{"formula": "Cd2SbCl", "sg": "I-42d, No. 122", "xc": "r2SCAN+rVV10", "ab-plane effective electron mass [m_e]": 0.13, "me*[001] [m_e]": 0.11}
{"formula": "HfPd2Pt5", "sg": "Fmmm, No. 69", "xc": "r²SCAN", "avg. Im ε_inter for λ from 800 to 2500 nm": 61}
{"formula": "Mg5NiO6", "sg": "C2/m", "xc": "GW (G0W0 from r2SCAN)", "calculated Eg (direct) [eV]": 6.04, "calculated fundamental gap including spin–orbit effects [eV]": 6.00, "quasiparticle residue at the top of the valence band": 0.72, "quasiparticle weight at the conduction band minimum": 0.70}
{"formula": "Sr6Rh2Ag", "sg": "P-31m", "xc": "r²SCAN", "absorptive part of the interband relative permittivity at 3 eV": 4.8, "absorptive part of the interband relative permittivity at 5 eV": 1.8}